Computed values

Formula	Case	Functional	Remark	Result
gas-phase dissociative electron attachment e⁻ + HfCp2F2 → HfCp2F⁻ + F	-	PBE0-D3(BJ)//ωB97X-D3(BJ)	not checked against measurements	minimum energy thermochemically required for the reaction at 0 K 5.93 eV
P21/c monoclinic ZrO2 with 6.25% La and 6.25% Y cation-site substitution and 3.12% compensating O-site vacancies	stress-free, one quasi-random Zr28La2Y2O62 cell	r2SCAN+rVV10	-	mean static relative permittivity at constant strain 20.6; lowest principal static dielectric constant at constant strain 17.6; intermediate principal component of the static permittivity tensor (clamped) 21.1; maximum principal static dielectric constant, strain-clamped 23.0
ZB GaN:Be,O (8.33% of cations replaced by Be, 8.33% of anions by O)	stress-free, one quasi-random Ga44Be4N44O4 cell	DFT (PBEsol)	not checked against measurements	energy relative to the wurtzite-type (B4) structure 5.4 meV per formula unit
pristine (010) facet of Pnma NiSi (smallest lattice constant b)	O atom (in CO; bonded to C) of reacted Ni(CO)4 (split into C3NiO3 (on Ni and Si) and CO (on Ni)), coverage 0.89 per nm²	r2SCAN+rVV10	the thin slab distorts; the surface is metastable, as it has a lower form; other products may be lower	r(O-C) 1.14 Å; vertical offset Δz from the highest non-H atom of the pre-adsorption surface 3.2 Å
α-cristobalite SiO2(101) with OSiMe3 and OH coverages of 2.4 and 2.4 nm⁻²	O atom (in C2H4O2; bonded to C, and to Si of the surface; accepting an H bond from O) of reacted acetic acid (turned into C3H7O2 (with CH3 from the slab, on Si)), coverage 0.61 per nm²	HSE06 ΔSCF on r2SCAN+rVV10 geometries	its lab check passed, but had no case like this; one of several forms of this termination; other products may be lower	O 1s core-level binding energy (CLBE, from the surface's pre-adsorption vacuum level, aligned to one measured peak) 536.85 eV; ΔBE(O 1s) vs. the substrate peak -0.38 eV
the gas-phase dissociative ionization e⁻ + HiPr-amd → (CH3)2CHNC(CH3)NH + iPr⁺ + 2 e⁻	parent molecule: N,N'-diisopropylacetamidine	B2GP-PLYP-D3(BJ)//ωB97X-D3(BJ)	this method's mean absolute error is over its lab check's limit	minimum energy thermochemically required for the reaction at 0 K 10.77 eV
3C-carborundum	Ca substitutional on C, charge +3, 1 unpaired electron, Ca relaxed off the site	r2SCAN meta-GGA	-	Ca self-force constant along the softest principal axis 4.9 eV/Å²; intermediate principal value of the onsite force-constant tensor Φii of the calcium atom 14.1 eV/Å²; on-site force constant of Ca along the stiffest direction 21.5 eV/Å²
borosilicate glass with an atomic ratio B:Si = 4:15 (modeled as Si30B8O72)	reaction B-O + H2O → B-OH + H-O of one molecule with one B-O bond, at one 1.36 Å bond picked for a low transition state, with the attacked B bonded to 3 O, and the leaving O to 1 B and 1 Si at an angle of 141° to the bond	PBE0-D3(BJ) on r2SCAN+rVV10 geometries	not checked against measurements; the glass is a bond-switching model	reactant complex energy with respect to the isolated molecule and the empty glass -0.49 eV
vacant Ru site on the Al/Ru-terminated (110) facet of Ru2Al3 (structure type Os2Al3)	ideal cut	RPBE + transition-state theory with r2SCAN vibrations	the same calculation in r2SCAN missed its lab check on pure metals' adatoms; a lower path may exist; this ideal face wouldn't be stable in equilibrium; uses lower magnetic states in which it wasn't relaxed	log₁₀(D⊥ / cm² s⁻¹) of the defect at 300 °C, perpendicular to [-110] -22.5; log₁₀ δD (surface mass transport, cm³/s, 100 °C, across [-110], stoichiometric) -49.3; log₁₀ δD (surface mass transport, cm³/s, 300 °C, across [-110], stoichiometric) -35.1; log₁₀ δD (surface mass transport, cm³/s, 400 °C, across [-110], stoichiometric) -31.1
iron(100)	-	RPBE	-	work function Φ 3.7 eV
amorphous In-Ga-Zn oxide (In:Ga:Zn = 1:1:4)	O atom (bonded to 1 Ga and 3 Zn; 2.90 Å from the defect) at an O vacancy holding one H (charge -1; as H on metal; the missing O was bonded to 4 Zn; nearest metals Zn at 1.9 Å, Zn at 2.1 Å, Zn at 2.1 Å, Zn at 2.8 Å and Zn at 3.0 Å)	HSE06 on r2SCAN geometries	such values missed their lab check; a learned potential made the glass; it may ionize in a larger cell; metals trap two of the electrons, and in HSE06 such forms are almost never as stable as charge +1	¹⁷O quadrupole coupling C_Q (eQV_zz/h) 2.39 MHz
FeO + Cl⁻ channel of DEA to gaseous FeOCl	-	PBE0-D3(BJ)//ωB97X-D3(BJ)	not checked against measurements; the double hybrid and the other functionals disagree; a ground state's spin is unsure	minimum energy thermochemically required for the reaction at 0 K 0.47 eV